Computed values

bare Al(111) substrate, ordered monolayer of the phosphonic acid C11H25O4P (R-PO(OH)2 → RPO3H* + ½ H2, R = 11-hydroxyundecyl), 3.63 molecules per nm², 1 per cell; rev-vdW-DF2; number of gauche bonds in the tails: 0 per cell; mean number of bonds to the surface: 2 per molecule; mean bond length from the molecule's O to the surface's Al: 1.94 Å
clean monoclinic HfO2(001), ordered monolayer of the thiol C6H5F9S (R-SH → RS* + H*, R = 1H,1H,2H,2H-perfluorohexyl, H* on a surface anion), 2.53 molecules per nm², 2 per cell; rev-vdW-DF2; number of gauche bonds in the tails: 0 per cell; mean number of bonds to the surface: 2 per molecule; mean bond length from the molecule's S to the surface's Hf: 2.73 Å